Crystal & Symmetry & Functional & Computed band gap [eV] \\
\hline
HfSn3Se8 & P-3m1 & HSE06+D3(BJ) & 0.85 \\